* SrNiPdO₄ (space group Imma): r2SCAN+U electron mass (along c) 0.75 m_e, electron mass (along b) 0.94 m_e, electron mass (along a) 1.2 m_e
* Co7Ni9 (space group Pm-3m): DFT (r2SCAN) log moment slope with log volume 0.34, hydrostatic bulk modulus 191 GPa
* Hf4GaC2Bi (space group P-6m2): DFT (r2SCAN) states at the Fermi level per eV per atom of its element (Hf 5d) 0.34, states at the Fermi level per eV per atom of its element (Ga 4s) 0.021, states at the Fermi level per eV per atom of its element (Ga 4p) 0.12, states at the Fermi level per eV per atom of its element (C 2p) 0.040, states at the Fermi level per eV per atom of its element (Bi 6s) 0.023, states at the Fermi level per eV per atom of its element (Bi 6p) 0.37
* In(TeO₃)Br (space group P2₁/c): r2SCAN+rVV10 gap slope with pressure -5.8 meV/GPa, computed gap slope with log volume 0.22 eV, computed least direct gap slope with log volume 0.96 eV, hydrostatic bulk modulus 38.0 GPa
* RaPb4S5 (space group Immm): r2SCAN+rVV10 shifted to the HSE06 gap refractive index at 589 nm (along a) 3.89, refractive index at 589 nm (along b) 3.99, refractive index at 589 nm (along c) 3.72
* C16H20N10O8Zn (space group P-1): r2SCAN+rVV10 electrons per atom (filled shells, Zn 3d) 10, band centre from the valence band top (filled shells, Zn 3d) -3.59 eV, electrons per atom (filled shells, C 2p) 2.6, band centre from the valence band top (filled shells, C 2p) -5.13 eV, electrons per atom (filled shells, O 2p) 4.9, band centre from the valence band top (filled shells, O 2p) -3.20 eV
* Ca₄Ti₄O₁₁ (space group P1): r2SCAN+U bulk over shear modulus 1.90, longitudinal sound speed 8.27 km/s, transverse sound speed 4.60 km/s, mean sound speed 5.12 km/s, Debye temperature 667 K, minimum lattice thermal conductivity 1.9 W/(m K)
* LiAmTi₂O₆ (space group Pmc2₁): DFT (r2SCAN) electrons per atom (filled shells, Am 6d) 1.1, band centre from the valence band top (filled shells, Am 6d) -4.72 eV, electrons per atom (filled shells, Am 5f) 6.2, band centre from the valence band top (filled shells, Am 5f) -0.60 eV, electrons per atom (filled shells, Ti 3d) 2.0, band centre from the valence band top (filled shells, Ti 3d) -4.87 eV